When an O atom (of a hydroxyl; neighbours Ga at 1.89 Å (which has 4 O), Zn at 2.00 Å (4 O), In at 2.48 Å (6 O); H at 1.017 Å; 1.02 Å from the defect) at interstitial H (charge +1; as a hydroxyl; nearest metals Zn at 2.4 Å, In at 2.6 Å, Ga at 2.6 Å, In at 2.8 Å and In at 2.9 Å) in a-InGaZnO4 (cooling rate 270 K/ps) is calculated with HSE06 ΔSCF on r2SCAN geometries (remark: a learned potential made the glass; without the cell's charged background, about 0.2 eV higher per unit of positive charge), the ΔBE(O 1s) relative to the O mean in the defect-free film is 1.34 eV.